Calculated properties

compound, space group, system, functional, remark, defect formation energy [eV]
NaTl-type lithium aluminide, -, "V_Al^{×} center, 32-atom cell, Al-rich growth conditions", optB88-vdW, doubtful: it includes the strain energy of another functional's geometry, 0.86
MgCd4ZnSe6, Cm, "neutral Se vacancy (site 5 of 6), 36-atom cell, from the pure elements", PBEsol, -, 2.41
Mo4SSe4Te3, P3m1, "Se_S^{×} center, vs. pure elements, 48 atoms/cell", LDA, doubtful: it includes the strain energy of another functional's geometry, 0.44
Mg6SiGe2, Immm, "H_i^{×} center, vs. pure elements, 36 atoms/cell", PET-OMat-S (machine-learned potential), -, 0.92
SnPtMgLi, F-43m, "V_Pt^{×} center, vs. pure elements, 32 atoms/cell", PBEsol, -, 2.55
ZnIrHfCa, F-43m, "Zn_Hf^{×} center, vs. pure elements, 32 atoms/cell", PBEsol, -, 0.77
InCuGa2O4, P-6m2, "neutral Cu-on-Ga antisite, 32-atom cell, from the pure elements", r²SCAN, doubtful: it includes the strain energy of another functional's geometry, 3.69
Bi2Sb2Te5Se, P1, "V_Sb^{×} center (site 2 of 2), vs. pure elements, 30 atoms/cell", PBEsol, doubtful: it includes the strain energy of another functional's geometry, 2.21
TaHfC2, P4/mmm, "V_C^{×} center (next to 4 Hf and 2 Ta), vs. pure elements, 32 atoms/cell", rev-vdW-DF2, doubtful: it includes the strain energy of another functional's geometry, 1.56
Ge7Si5, R3, "V_Si^{×} center (site 5 of 5), 24-atom cell, Ge-rich growth conditions", optB86b-vdW, doubtful: it includes the strain energy of another functional's geometry, 2.41
InZnScO4, R3m, "O_i^{×} center, +3% biaxial (0001) strain, 28-atom supercell, elemental reference states", r²SCAN, doubtful: it includes the strain energy of another functional's geometry, 0.84
cubic Laves phase Ni2Sc, -, "Ni_Sc^{×} center, 24-atom cell, Ni-rich growth conditions", PBEsol, -, -0.55
Ga4P3As, Amm2, "V_P^{×} center (site 1 of 2), vs. pure elements, 32 atoms/cell", PBE, -, 3.06
Ti5C2N3, R-3m, "neutral O interstitial, 40-atom cell, from the pure elements", revTPSS, doubtful: it includes the strain energy of another functional's geometry, 3.05
Ga3Mg3K2, R3m, "V_Mg^{×} center (next to 4 Ga and 4 K), vs. pure elements, 32 atoms/cell", r²SCAN, doubtful: it includes the strain energy of another functional's geometry, -1.41
GeSi5N8, I-4, "V_N^{×} center (next to 3 Si), vs. pure elements, 28 atoms/cell", LDA, doubtful: it includes the strain energy of another functional's geometry, 5.89
Mo2WSi6, C222, "V_Mo^{×} center, vs. pure elements, 36 atoms/cell", r2SCAN+SOC, doubtful: it includes the strain energy of another functional's geometry, 3.09
GeSiO4, P-421m, "V_O^{×} center (next to 2 Ge and 1 Si), vs. pure elements, 24 atoms/cell", r²SCAN, doubtful: it includes the strain energy of another functional's geometry, 5.18
1T-palladium ditelluride, -, "B_i^{×} center, 27-atom cell, Te-rich growth conditions", MACE-MPA-0 (machine-learned potential), -, 1.92
Zn2SSe, R3m, "V_Se^{×} center, vs. pure elements, 28 atoms/cell", PBEsol, -, 3.11
TiVNb2N4, P-3m1, "Nb_V^{×} center, vs. pure elements, 32 atoms/cell", PET-OMat-S (machine-learned potential), -, 0.22
ZrRuP, P31m, "neutral P-on-Ru antisite, 27-atom cell, from the pure elements", SCAN, doubtful: it includes the strain energy of another functional's geometry, 1.23
osmium (Os), P63/mmc, "H_i^{×} center, +1.5% biaxial (0001) strain, 36-atom supercell, elemental reference states", PET-OMat-S (machine-learned potential), -, 0.73
graphite (carbon), P63/mmc, "V_C^{×} center (site 1 of 2), vs. pure elements, 48 atoms/cell", rVV10, -, 7.87
Mg4GeSiO8, Ima2, "V_O^{×} center (site 5 of 6), vs. pure elements, 28 atoms/cell", LDA, doubtful: it includes the strain energy of another functional's geometry, 7.08
antiferrodistortive strontium titanate, -, "V_Ti^{×} center, vs. pure elements, 30 atoms/cell", PET-OMat-S+D3(BJ) (machine-learned potential), -, 14.90
Al2Ga2InSb5, Cm, "Al_Ga^{×} center (site 2 of 2), vs. pure elements, 30 atoms/cell", PET-OMAD-S (machine-learned potential), -, 0.01
Sn5Si7, P1, "Cu_i^{×} center, 24-atom cell, Sn-rich growth conditions", revPBE, doubtful: it includes the strain energy of another functional's geometry, 1.20
α-molybdenum trichloride, -, "Mo_i^{×} center, 32-atom cell, Cl-rich growth conditions", rVV10, -, 7.63
Mo2WZr3N6, P1, "Mo_Zr^{×} center (site 2 of 3), vs. pure elements, 36 atoms/cell", PBEsol, -, 2.08
NbTiN2, I41/amd, "V_N^{×} center, vs. pure elements, 32 atoms/cell", PBEsol, -, 2.25
B2 cesium chloride, -, "V_Cs^{×} center, 32-atom cell, Cl-rich growth conditions", PBEsol, -, 0.77